DFT results

hafnium triselenide (P21/m), -0.75% uniaxial deformation along [010] by HSE06+D3 => calculated min. direct gap 1.297 eV, energy relative to the unstrained structure 0.593 meV/atom, uniaxial stress (+ tensile, − compressive) -1.004 GPa
In3U (Pm-3m) by LDA => density of states N(E) averaged over approximately E_F ± 0.4 eV 1.644 states/eV per atom, highest spin moment of any atom 2.345 μ_B [measured: ordered moment = 1 μB (AuCu3 type, for U, neutron diffraction or Mössbauer)]